Calculated properties

r²SCAN run on ZrMoGa (space group Imma, orthorhombic) finished: volume = 18 A^3/atom